Calculated properties

## CsIF6 in R-3, (11-20) surface, 16.2 Å film
r2SCAN+SOC results
remark: doubtful: it includes the strain energy of another functional's geometry
surface energy per unit area: -0.07 J/m^2

## Li2AgVS3Se in Cm, #8
r2SCAN results
remark: doubtful
electron effective mass m*: 2.75 m_0

## Sr3Cd2P4 in C2/m, #12
PET-OMat-S+D3(BJ) (machine-learned potential) results
average volume per atom: 24.0 Å3/atom

## Na6TeSeH2 in Fm-3m, #225
RPA@r2SCAN results
remark: doubtful: it includes the strain energy of another functional's geometry
enthalpy of mixing ΔH_mix from the Pm-3m end members Na3TeH and Na3SeH: 12.91 meV/atom

## Cs2PdS2 (100) in Cmc2_1, #36, 7.4 Å thick film
HSE06 results
calculated direct band gap: 1.631 eV

## LaB2C in R-3m
SOGGA results
density of states N(E) averaged over approximately E_F ± 0.4 eV: 0.299 states/eV per atom

## Fe8Pt4NiPd in Amm2
r2SCAN-L results
remark: doubtful: it includes the strain energy of another functional's geometry
E_f: -0.04 eV atom⁻¹

## SrO2 in Cmcm, (100) surface, 12.9 Å film
PBEsol results
valence band maximum below the vacuum level: 4.06 eV

## Pd7SnP2Te2 in I4/mmm, #139
PBEsol results
bulk elastic modulus: 129 GPa

## RhCu4Al5 in P4/m, #83
PBEsol results
remark: without LO-TO splitting
maximum zone-center phonon frequency (no LO-TO splitting): 370 cm⁻¹

## MgGeN2 in P21/c
r2SCAN results
electron effective mass m*: 0.26 m_0

## NbRh5Si in P4/mmm, neutral Si-on-Rh antisite (11-fold site), 28-atom cell
r2SCAN results
density of states N(E) averaged over approximately E_F ± 0.4 eV: 0.615 states/eV per atom

## NbRu2NiAl2 in Amm2, (010) surface, 4.2 Å film
PBEsol results
surface energy per unit area: 2.27 J/m^2

## NbWS3Te in Pm, #6, neutral W monovacancy, supercell of 36 atoms
rVV10 results
density of states N(E) averaged over approximately E_F ± 0.4 eV: 0.522 states/eV per atom

## SnGeSi4 in P3m1, P substituting for Ge (next to 1 Ge and 3 Si), 1 in 6
SG4 results
remark: doubtful: it includes the strain energy of another functional's geometry
substitutional energy: 0.56 eV

## titanium orthosilicate (TiSiO4) in P2_1/c, #14
LAK results
remark: doubtful: it includes the strain energy of another functional's geometry
E_f: -3.04 eV atom⁻¹

## SnGe2STe2 in P3m1, #156, Pb on the Ge site (next to 3 S and 3 Te), 1 out of 8
PET-OMat-S (machine-learned potential) results
substitutional energy: -0.51 eV

## TaZnAl2 in P4/mmm, #123, neutral Ta monovacancy, supercell of 32 atoms
HSE06 results
density of states N(E) averaged over approximately E_F ± 0.4 eV: 0.242 states/eV per atom

## RbKMg2BiSb in Imm2, #44
PBEsol results
electron effective mass m*: 0.10 m_0

## ZrZn2Al5 in P-1, #2
PBEsol results
calculated bandgap: 0.00 eV

## Y2SSe2 in Cmcm, #63, neutral Y monovacancy (6-fold site), supercell of 30 atoms
optPBE-vdW results
remark: doubtful
net μ_spin per cell: 0.106 μB
max. atomic spin moment m_s: 0.013 μB

## Zr5AlSn3 in P6_3/mcm, #193, neutral Zr monovacancy (7-fold site), 36-atom cell, chemical potentials of the pure elements
PBEsol results
defect formation energy: 2.51 eV

## lead palladium oxide (PbPdO2) in Imma, #74, neutral antisite Pb on the Pd sublattice, supercell of 32 atoms
PBEsol results
remark: doubtful: the average over energy may be far from the value at the Fermi level itself, and can even change the other way
density of states N(E) averaged over approximately E_F ± 0.4 eV: 0.099 states/eV per atom

## MgCu2SiSe4 in Pmn2_1, #31, Ag on the Si site, 1 out of 4
WC results
remark: doubtful: it includes the strain energy of another functional's geometry
substitutional energy: 2.45 eV